Computed values

PBE run on Cu1 Ni5 Sn6 (#164) finished: near-Fermi-level density of states (DOS, window half-width ≈ 0.4 eV) = 0.506 states/eV per atom
LDA run on Nb1 S4 Te4 W3 (#6) finished: near-Fermi-level density of states (DOS, window half-width ≈ 0.4 eV) = 0.380 states/eV per atom
PBEsol run on Ti2HfO5 (Cm), +2.4% biaxial strain in the (001) plane finished: near-Fermi-level density of states (DOS, window half-width ≈ 0.4 eV) = 0.413 states/eV per atom, ΔE vs. the undeformed cell = 14.15 meV atom⁻¹, average of the two in-plane principal stresses (tension taken as positive) = 7.617 GPa
LDA run on F1 K1 Nb4 O5 (#123) finished: near-Fermi-level density of states (DOS, window half-width ≈ 0.4 eV) = 0.242 states/eV per atom
LDA run on NbW3Se8 (P-6m2) finished: near-Fermi-level density of states (DOS, window half-width ≈ 0.4 eV) = 0.222 states/eV per atom
rVV10 run on Sn1 Te4 V1 (#10), under +1.5% shear between [100] and [010] finished: near-Fermi-level density of states (DOS, window half-width ≈ 0.4 eV) = 0.740 states/eV per atom, highest spin moment of any atom = 1.210 Bohr magnetons, ΔE vs. the undeformed cell = 0.171 meV atom⁻¹, shear stress τ = 0.118 GPa
PBE run on Co8 Nb1 Ta2 Ti1 (#156) finished: near-Fermi-level density of states (DOS, window half-width ≈ 0.4 eV) = 1.409 states/eV per atom, electron spin polarization in an energy window around EF = -7.70 %, highest spin moment of any atom = 0.591 Bohr magnetons
PBE run on ordered CoGe0.25Si0.75 (#4), 10 GPa finished: near-Fermi-level density of states (DOS, window half-width ≈ 0.4 eV) = 0.355 states/eV per atom
PBE run on Cr2As (P4/nmm), +2% biaxial strain in the (001) plane, other dimensions held (remark: doubtful) finished: near-Fermi-level density of states (DOS, window half-width ≈ 0.4 eV) = 0.973 states/eV per atom, highest spin moment of any atom = 1.598 Bohr magnetons; vs observed: unstrained Cr2As (Cu2Sb type, P4/nmm): ordered moment = 1.34 μB (for Cr, site M(II))
rev-vdW-DF2 run on C1 Pb1 Si1 Sn1 (#156), 2 GPa finished: near-Fermi-level density of states (DOS, window half-width ≈ 0.4 eV) = 0.349 states/eV per atom
PBE run on Hf2 Nb1 O8 Zr1 (#25), (001)-plane biaxial strain: -0.8% (remark: doubtful) finished: near-Fermi-level density of states (DOS, window half-width ≈ 0.4 eV) = 0.311 states/eV per atom
PBE run on skutterudite LaRu4P12 (remark: doubtful) finished: near-Fermi-level density of states (DOS, window half-width ≈ 0.4 eV) = 0.185 states/eV per atom
LDA run on VPt3S8 (P2/m), on the lattice of VPt3Se8 finished: near-Fermi-level density of states (DOS, window half-width ≈ 0.4 eV) = 0.405 states/eV per atom, electron spin polarization in an energy window around EF = 60.00 %, highest spin moment of any atom = 1.279 Bohr magnetons
PBEsol run on Al3 As4 N2 Sb3 (#156) finished: near-Fermi-level density of states (DOS, window half-width ≈ 0.4 eV) = 0.270 states/eV per atom
PBE run on Zr2PtNiSi2 (P21/m) finished: near-Fermi-level density of states (DOS, window half-width ≈ 0.4 eV) = 0.409 states/eV per atom
PBEsol run on Al1 C4 Si1 Ti6 (#187), (0001)-plane biaxial strain: -0.75% finished: near-Fermi-level density of states (DOS, window half-width ≈ 0.4 eV) = 0.315 states/eV per atom, ΔE vs. the undeformed cell = 1.895 meV atom⁻¹, average of the two in-plane principal stresses (tension taken as positive) = -3.180 GPa
LAK run on Bi2 Y1 (#64) finished: near-Fermi-level density of states (DOS, window half-width ≈ 0.4 eV) = 0.354 states/eV per atom
PBE run on Nb1 V1 W2 (#12) (remark: doubtful) finished: near-Fermi-level density of states (DOS, window half-width ≈ 0.4 eV) = 0.790 states/eV per atom
rVV10 run on B2 N1 Sb1 (#38) (remark: doubtful) finished: near-Fermi-level density of states (DOS, window half-width ≈ 0.4 eV) = 0.282 states/eV per atom
LDA run on N7 Nb1 Ti4 Zr2 (#166), (0001)-plane biaxial strain: +0.5% finished: near-Fermi-level density of states (DOS, window half-width ≈ 0.4 eV) = 0.405 states/eV per atom
PBE run on ordered Hf0.5Zr0.5As2 (#31), (100)-plane biaxial strain: -1.5% finished: near-Fermi-level density of states (DOS, window half-width ≈ 0.4 eV) = 0.171 states/eV per atom
PBEsol run on LaMn4Zn8 (I4/mmm), on the lattice of LaMn4Al8 finished: near-Fermi-level density of states (DOS, window half-width ≈ 0.4 eV) = 0.877 states/eV per atom, electron spin polarization in an energy window around EF = -37.33 %, highest spin moment of any atom = 2.657 Bohr magnetons
PBEsol run on C5 Ti8 (#166) finished: near-Fermi-level density of states (DOS, window half-width ≈ 0.4 eV) = 0.506 states/eV per atom
PBE run on Ge1 O5 W1 (#31), using the SnWO5 cell parameters (remark: doubtful) finished: near-Fermi-level density of states (DOS, window half-width ≈ 0.4 eV) = 0.153 states/eV per atom